Formula	Symmetry	System	Functional	Remark	Result
the reaction CH3O* → HCHO* + H* on Si-terminated tetragonal WSi2(112)	-	-	optB88-vdW//rev-vdW-DF2	the same calculation in rev-vdW-DF2 missed its lab check	forward barrier Ea,fwd, referenced to the adsorbed reactant 1.76 eV
amorphous multicomponent oxide with In, Ga and Zn cations in a mole ratio of 2:2:1	-	O atom (neighbours Zn at 1.98 Å (which has 4 O), In at 2.11 Å (5 O), Zn at 2.12 Å (5 O), In at 2.27 Å (6 O)), defect-free, quenched sample 4, 1 eV broadening, energy scale calibrated to ZnO's measured peak	r²SCAN with half a core hole	not checked against measurements; a learned potential made the glass	O K-edge absorption cross section at the 1st of 4 peaks 0.94 Mb; absolute height of the 2nd of 4 peaks in the oxygen K-edge absorption spectrum 0.96 Mb; photoabsorption cross-section σ at the 3rd of 4 O K-edge peaks 0.66 Mb; O K-edge NEXAFS peak height (absolute cross section, 4th of 4 peaks) 0.48 Mb
gaseous YH⁻	-	doublet, anion of: yttrium monohydride	ωB97X-D3(BJ)	-	r(Y-H) 2.053 angstrom
diamond-cubic germanium	-	substitutional Sn (Sn_Ge), neutral, 1e20 defects/cm³	r²SCAN + T-matrix and Boltzmann transport	this method missed its lab check	LTC at 300 K with the defect modelled solely by its mass difference ΔM 53.2 W/m·K; lattice thermal conductivity at 300 K with defect scattering from force-constant changes only 56.4 W/m·K
N on O's site in amorphous InGaZnO4 of low density (4.75 g/cm³)	-	charge -1, as a nitride ion, with N bonded to Ga at 1.89 Å, Ga at 1.91 Å, Zn at 1.99 Å, In at 2.22 Å	r²SCAN	a learned potential made the glass	highest harmonic vibrational frequency of the defect atoms (host fixed) 700 1/cm; Bader effective charge of that N -1.60 e
[TiO(C2H4O2)(H2O)4]2+ = [TiO(C2H3O2)(H2O)4]+ + H+ (aqueous)	-	ligand, in any protonation state: acetate	r²SCAN-D4/SMD//B3LYP-D4 with 12 explicit outer waters	the same calculation in ωB97M-V/SMD missed its lab check; the method's mean absolute error on like measurements is 2.6 log units	acid dissociation constant (pKa) at 25 °C -3.6
layered hexagonal phase of GaN with hafnium on 18.8% of the cation sites and a compensating cation-vacancy concentration of 6.25% of those sites, constrained to stay flat	-	stress-free, one quasi-random Ga36Hf9N48 cell	r²SCAN+rVV10	not checked against measurements	lattice constant a 3.386 angstrom; lattice parameter c 4.642 angstrom
single gas-phase pair of neutral Se and Ag atoms	-	lowest electronic state found, classical scattering by the repulsive part of the potential, Ag striking Se at rest, by laboratory energy	scalar-relativistic r²SCAN	not checked against measurements	nuclear stopping power per unit atomic number density at 237 eV 520 eV Å²; nuclear stopping power per unit atomic number density at 710 eV 1020 eV Å²; nuclear stopping power per unit atomic number density at 2366 eV 1890 eV Å²; nuclear stopping power per unit atomic number density at 7098 eV 2970 eV Å²
alpha-quartz silicon dioxide	-	pair made of C replacing O and a F interstitial defect (C_O–F_i), charge 0, spin 1/2, about C1 symmetry, nucleus: O with 2 Si at 1.61 Å, 2.77 Å from the atom with the most spin	r²SCAN on HSE06 geometries	in a test radical the isotropic part was over 25% off the all-electron value	¹⁷O isotropic hyperfine coupling constant -7.33 MHz; anisotropic part b of the ¹⁷O hyperfine interaction (A∥ = a_iso + 2b) -3.13 MHz
Si–O bond-breaking reaction of water with Si(OH)F2-OSiH3 (a cluster mimicking SiO2) promoted by H2PO4⁻(aq)	-	3 further explicit waters, etchant at 1 mol/L, associative path	ωB97M-V/C-PCM//B3LYP-D4	this method missed its lab check	Gibbs free energy of activation ΔG‡ at 25 °C for the greatest climb from the reactants or any previously reached minimum 36.4 kJ mol⁻¹; lg(k/s⁻¹) per bond from Eyring theory at 25 °C and c(etchant) = 1 mol/L 6.4
clean Ru(0001)	-	C atom (bonded to 3 H and Si; one of 3 alike) of intact adsorbed SiMe3F, coverage 0.99 per nm²	PBEsol ΔSCF on r²SCAN+rVV10 geometries	not checked against measurements; at best metastable, as a reacted form is lower	core-level C 1s binding-energy shift (relative to C bonded to 3 H and Si in gaseous SiMe3F, after adding the adsorbate-free surface's work function) -1.03 eV
reaction of TiCl4 with SiH2Cl2 to form Ti(SiHCl2)Cl3 and HCl in the gas phase	-	-	transition-state theory with Eckart tunneling on PBE0-D3(BJ)//ωB97X-D3(BJ)	not checked against measurements	base-10 logarithm of the limiting high-pressure rate constant k∞ in cm³ molecule⁻¹ s⁻¹ at 100 °C -38.3; base-10 logarithm of the limiting high-pressure rate constant k∞ in cm³ molecule⁻¹ s⁻¹ at 200 °C -33.2; base-10 logarithm of the limiting high-pressure rate constant k∞ in cm³ molecule⁻¹ s⁻¹ at 300 °C -29.8; base-10 logarithm of the limiting high-pressure rate constant k∞ in cm³ molecule⁻¹ s⁻¹ at 400 °C -27.4
La,Si-codoped m-ZrO2 (P21/c), 12.5% La and 6.25% Si per cation site, compensating V_O on 3.12% of O sites	-	stress-free, one quasi-random Zr26La4Si2O62 cell	r²SCAN+rVV10	-	mean static k value at fixed strain 20.5; minimum principal value of the static relative permittivity tensor at fixed strain 18.2; middle principal static relative permittivity at fixed strain 20.5; maximum principal static dielectric constant, strain-clamped 22.9
GaAs(100)-(2×2), ending in As dimers with one H each	-	-	r²SCAN on r²SCAN+rVV10 geometries	-	electronic relative permittivity at the centre of a thin slab, normal to its plane 11.6
PF adsorbed on Ni/Si-terminated NiSi(010) (axes b < a < c)	-	-	rev-vdW-DF2	-	net Bader charge of the adsorbate -0.92 e; adsorption-induced work function change at a coverage of one adsorbate per 1.16 nm² 0.22 eV; highest-frequency harmonic mode of the adsorbate 735 1/cm
gas-phase conversion of HfF4 to HfF3I via protonolysis by HI with release of HF	-	-	transition-state theory with Eckart tunneling on r²SCAN-D4//ωB97X-D3(BJ)	the same calculation in ωB97M-V missed its lab check on rates	base-10 logarithm of the limiting high-pressure rate constant k∞ in cm³ molecule⁻¹ s⁻¹ at 100 °C -15.4; base-10 logarithm of the limiting high-pressure rate constant k∞ in cm³ molecule⁻¹ s⁻¹ at 200 °C -14.8; base-10 logarithm of the limiting high-pressure rate constant k∞ in cm³ molecule⁻¹ s⁻¹ at 300 °C -14.4; base-10 logarithm of the limiting high-pressure rate constant k∞ in cm³ molecule⁻¹ s⁻¹ at 400 °C -14.1
free-standing Hf0.5Zr0.5O2 slab (parent phase: tetragonal P42/nmc, orientation: (001), cation layers: 2)	-	indexed on a 3.6 × 3.6 × 5.2 Å cell, Hf and Zr in alternate planes, bare, held to its symmetry	r²SCAN+rVV10	the same calculation in HSE06 missed its lab check; keeps its phase only while its symmetry is held; the k-mesh can miss a band edge	ionization energy from the bulk VBM averaged over both surfaces 7.48 eV
ordered inverse spinel dizinc stannate	P4122, no. 91	Cl replacing O (Cl_O), on the 8d site with 3 Zn + 1 Sn neighbours at a mean 2.04 Å, with the pure elements as reservoirs	HSE	not checked against measurements	defect formation energy E^f for a mid-gap Fermi level 1.02 eV; preferred defect charge q with the electron chemical potential at mid-gap 1 e; formation energy at the VBM for charge state +1 -0.64 eV
an extra La atom in amorphous LaAlO3	-	charge +3, Fermi level at mid-gap, mean over cells' lowest sites	r²SCAN	not checked against measurements; a learned potential made the glass	insertion energy relative to bulk La -4.01 eV; solution energy with a gas-phase La atom as reference -7.94 eV
gas-phase dissociative electron attachment e⁻ + Si(CH2tBu)F3 → Si(CH2tBu)F2 + F⁻	-	-	ωB97M-V//ωB97X-D3(BJ)	not checked against measurements	0 K thermochemical threshold energy 3.71 eV
α-quartz GeO2	P3121	N on O's site, charge +1, spin 1, about C1 symmetry	r²SCAN on HSE06 geometries	a lower, rearranged state exists	total spin population on the Ge atoms -0.02 electrons; total spin population on the N atoms 1.80 electrons; total spin population on the O atoms 0.22 electrons
Mo(110) with half a monolayer of O adsorbed at three-fold hollows in a (2×1) pattern	-	surface O atom (bonded to 3 Mo, and to Zr of the adsorbate; 0.1 Å above the adsorbate-free surface's top heavy atom; one of 2 alike) beside reacted ZrCp(NMe2)3 (split into C9H17N2Zr (on Mo and O) and C2H6N (on Mo)), coverage 0.89 per nm²	r²SCAN on r²SCAN+rVV10 geometries	other products may be lower	Q_Bader of O (ground state) -1.21 e; Bader charge of O with the core hole (hole charge included) -0.81 e; range of initial-state O 1s core-level shifts among like atoms (max − min) 0.08 eV
free-standing ZrO2 slab (parent phase: polar orthorhombic Pca21, orientation: (011), cation layers: 4)	-	polar axis c, with 1 × (F⁻ added on the positive face and O replaced by F on the negative face) per 38 Å² cell	HSE06 on r²SCAN+rVV10 geometries	this method missed its lab check; the k-mesh can miss a band edge	ionization energy from the bulk VBM at the positive polar surface 9.25 eV; ionization energy (IE) from the bulk VBM at the face with negative polarization charge 7.33 eV
organosilicate glass (SiCOH) with CH3/Si = 2/3 (Si27C18O45H54 model)	-	reaction Si-O + H2O → Si-OH + H-O of one molecule with one Si-O bond, at one 1.62 Å bond picked as typical, with the attacked Si bonded to 3 O and 1 C, and the leaving O to 2 Si at an angle of 150° to the bond	PBE0-D3(BJ) on r²SCAN+rVV10 geometries	not checked against measurements; the glass is a bond-switching model	initial-state energy (molecule next to the bond) referenced to the free gas and the bare glass -0.23 eV